Simulation summary

DFT (PBEsol) predicts that a sheet of W2MoS6 (+1.6% uniaxial strain in its plane, at right angles to a shortest lattice vector) has a CBM depth below vacuum of 4.05 eV.